Calculated properties

Within r2SCAN on HSE06 geometries, a complex of a substitutional Hf impurity at the Al site and a substitutional Mg impurity at the Al site (Hf_Al–Mg_Al) in wurtzite AlN (No. 186) (charge -1, spin 1/2, about Cs symmetry, nucleus: N with 4 Al at 1.87 to 1.91 Å, 3.66 Å from the atom with the most spin, mean of 2 alike) is found to have a quadrupolar coupling constant CQ for nitrogen-14 of -0.13 MHz and a ∫(ρ↑ − ρ↓) dV over the atom's Voronoi cell of 0.038 electrons.

Co on B's site in BN (F-43m) (charge +1, spin 1/2, about Cs symmetry, nucleus: N with 3 B at 1.52 to 1.56 Å and 1 Co at 1.74 Å, 1.74 Å from the atom with the most spin) was studied in r2SCAN on HSE06 geometries, where its quadrupolar coupling constant CQ for nitrogen-14 equals -0.76 MHz and its ∫(ρ↑ − ρ↓) dV over the atom's Voronoi cell equals 0.124 electrons.

Ca on Ga's site next to interstitial Li in wurtzite GaN (P63mc) (charge +1, spin 1/2, about Cs symmetry, nucleus: N with 3 Ga at 1.96 to 2.00 Å and 1 Ca at 2.17 Å, with the most spin) was studied in r2SCAN on HSE06 geometries, where its quadrupolar coupling constant CQ for nitrogen-14 equals 2.87 MHz and its ∫(ρ↑ − ρ↓) dV over the atom's Voronoi cell equals 0.672 electrons.